Computed values

As replacing N paired with C replacing N (As_N–C_N) in wurtzite GaN was studied in r2SCAN, where its lowest calculated energy vs. the NN pair (charge -1, separation 4.5 Å) equals -0.05 eV.